Relaxed structures from a DFT study of S on C's site in SiC (P63mc); 4H polytype, on the hexagonal site of C

They can include metastable forms, forms that only their symmetry keeps from distorting, and reference structures, such as a clean host or a free molecule. Many lattices were held, and may come from another functional. Learned potentials proposed many of the starting structures, and made any amorphous part.

A supercell with the defect (79 C, 1 S and 80 Si atoms, charge +1, net moment 1 μB), relaxed in HSE06:
160
Lattice="-6.1558 10.6622 0 7.6948 -2.6655 -10.0772 -12.3116 -5.3311 0" pbc="T T T"
Si -0.01 -5.323 -10.072
Si 1.55 -2.646 -10.063
Si 4.612 -2.637 -10.063
Si -3.074 -0.012 -10.07
Si 0.023 -0.022 -10.073
Si -7.735 2.658 -10.076
Si 1.576 2.659 -10.072
Si 0.012 5.339 -10.069
Si 3.074 5.329 -10.075
Si -4.837 2.539 -9.987
Si -1.309 2.535 -9.982
Si -3.078 5.782 -9.91
C -6.154 -5.325 -8.19
C -3.076 -5.331 -8.19
C -7.695 -2.665 -8.19
C -4.615 -2.662 -8.191
C -1.539 -2.664 -8.191
C 1.528 -2.653 -8.176
C 4.633 -2.652 -8.176
C -9.235 0 -8.186
C -6.161 -0.004 -8.188
C -3.074 0.002 -8.189
C 0.004 0.001 -8.185
C 3.077 0.001 -8.188
C -10.773 2.666 -8.189
C -7.7 2.663 -8.188
C -4.633 2.655 -8.161
C -1.521 2.658 -8.158
C 1.546 2.666 -8.183
C -6.153 5.334 -8.189
C 0.001 5.332 -8.184
C -3.074 5.332 -8.128
Si -4.619 -6.221 -7.568
Si -6.156 -3.551 -7.569
Si -3.076 -3.552 -7.57
Si -0.002 -3.545 -7.555
Si -7.701 -0.894 -7.556
Si -4.619 -0.887 -7.565
Si -1.532 -0.892 -7.557
Si 4.619 -0.884 -7.561
Si -9.241 1.776 -7.556
Si 3.082 1.775 -7.556
Si -7.695 4.442 -7.565
Si 1.541 4.442 -7.553
Si -3.076 7.139 -7.558
Si 0.001 7.116 -7.552
Si 1.537 -0.886 -7.549
Si -6.182 1.762 -7.534
Si -3.076 1.767 -7.549
Si 0.026 1.763 -7.532
Si -4.623 4.446 -7.547
Si -1.53 4.447 -7.54
C -7.707 -6.22 -5.668
C -9.236 -3.554 -5.661
C -6.159 -3.551 -5.672
C -3.078 -3.552 -5.673
C -10.774 -0.888 -5.659
C -7.698 -0.889 -5.661
C -4.619 -0.875 -5.675
C -1.541 -0.887 -5.663
C 1.535 -0.886 -5.656
C -12.314 1.778 -5.657
C -9.237 1.778 -5.66
C -6.162 1.775 -5.653
C -3.079 1.782 -5.663
C -10.776 4.442 -5.67
C -7.688 4.437 -5.673
C -4.62 4.442 -5.661
C -1.537 4.444 -5.655
C -6.158 7.107 -5.661
C -3.083 7.117 -5.655
C 0.002 1.775 -5.649
Si -6.172 -5.336 -5.081
Si -4.617 -2.646 -5.082
Si -9.221 5.325 -5.083
Si -10.77 -2.663 -5.033
Si -7.699 -2.664 -5.045
Si -1.537 -2.664 -5.046
Si -12.31 0.002 -5.034
Si -9.235 0.001 -5.037
Si -6.16 0 -5.039
Si -3.076 0.005 -5.042
Si -0.001 -0.001 -5.032
Si 3.071 0.002 -5.04
Si -10.776 2.665 -5.042
Si -7.699 2.665 -5.038
Si -4.618 2.669 -5.038
Si -1.537 2.669 -5.034
Si -6.154 5.333 -5.041
Si -3.078 5.338 -5.042
Si -4.619 8 -5.037
Si -1.545 7.997 -5.041
C -7.696 -2.666 -3.151
C -4.616 -2.643 -3.182
C -6.154 0.003 -3.152
C -3.079 0.005 -3.154
C -4.616 2.67 -3.154
C -12.328 5.324 -3.177
C -9.216 5.324 -3.18
C -6.154 5.331 -3.15
C -3.078 5.333 -3.152
C -7.694 7.997 -3.153
C -9.238 -5.332 -3.149
C -10.772 -2.664 -3.146
C -12.31 0.003 -3.146
C -9.231 0.002 -3.147
C -0.004 0 -3.145
C -13.853 2.668 -3.149
C -10.772 2.669 -3.145
C -7.692 2.668 -3.149
C -1.539 2.668 -3.148
C -4.62 7.998 -3.147
Si -10.771 6.223 -2.785
Si -10.778 -4.44 -2.52
Si -7.708 -4.439 -2.532
Si -12.311 -1.774 -2.518
Si -9.236 -1.774 -2.518
Si -6.165 -1.768 -2.53
Si -3.066 -1.766 -2.531
Si -13.851 0.887 -2.523
Si -10.77 0.887 -2.518
Si -7.692 0.89 -2.516
Si -4.615 0.897 -2.522
Si -1.538 0.894 -2.515
Si -12.316 3.545 -2.53
Si -9.228 3.546 -2.529
Si -15.394 3.554 -2.522
Si -6.15 3.555 -2.52
Si -3.076 3.557 -2.52
Si -7.681 6.225 -2.531
Si -4.612 6.222 -2.521
Si -6.154 8.888 -2.517
C -10.786 -4.44 -0.624
C -12.309 -1.771 -0.623
C -9.235 -1.776 -0.623
C -6.198 -1.749 -0.642
C -13.85 0.879 -0.627
C -10.768 0.891 -0.623
C -7.691 0.892 -0.622
C -4.617 0.906 -0.632
C -1.536 0.903 -0.623
C -12.325 3.527 -0.625
C -9.219 3.53 -0.627
C -15.394 3.552 -0.623
C -6.15 3.556 -0.623
C -3.074 3.556 -0.625
C -13.882 6.219 -0.626
C -7.659 6.222 -0.626
C -4.604 6.222 -0.625
S -10.765 6.272 -0.6
C -9.188 8.916 -0.64
C -6.153 8.886 -0.622
Si -13.848 -2.659 -0.003
Si -10.777 -2.663 -0.003
Si -12.308 -0.001 -0.004
Si -9.228 0.001 -0.001
Si -0.011 0.002 -0.001
Si -13.876 2.635 0
Si -4.61 2.669 -0.002
Si -3.074 5.325 -0.002
